Computed values

We ran DFT-PBEsol on charge-compensated Y/Ce co-doped polar orthorhombic Hf0.5Zr0.5O2 (Pca2_1) with Y on 6.25% and Ce on 3.12% of cation sites and vacancies on 1.56% of O sites (mechanically free, single Zr15Hf14Y2CeO63 SQS, monodomain, long axis as 1, polarization as 3, sign of P taken from the fluorite reference) (remark: not checked against measurements) and found that its elastic constant C11 is 354 GPa, its elastic constant C22 is 369 GPa, its elastic constant C33 is 366 GPa, its elastic constant C23 is 126 GPa, its elastic constant C13 is 118 GPa and its elastic constant C12 is 145 GPa.
We ran DFT-PBEsol on Ce-substituted Pca2₁ ZrO2, 18.8% of cation sites (mechanically free, single Zr26Ce6O64 SQS, monodomain, long axis as 1, polarization as 3, sign of P taken from the fluorite reference) (remark: not checked against measurements) and found that its elastic constant C11 is 324 GPa, its elastic constant C22 is 375 GPa, its elastic constant C33 is 372 GPa, its elastic constant C23 is 141 GPa, its elastic constant C13 is 120 GPa and its elastic constant C12 is 141 GPa.